Q: What does r2SCAN give for a Zn atom (bonded to 4 O; 3.92 Å from the defect) at an O vacancy (charge 0; the missing O was bonded to 1 In, 2 Ga and 1 Zn; nearest metals In at 1.4 Å, Ga at 1.8 Å, Zn at 2.5 Å, Ga at 2.5 Å and Ga at 3.5 Å) in amorphous InGaZnO_x (In/Ga/Zn molar ratio 1/2/1) (remark: such values missed their lab check; a learned potential made the glass)?
A: The zinc-67 quadrupolar coupling C_Q is -10.2 MHz and the asymmetry parameter of the nuclear quadrupole interaction is 0.69.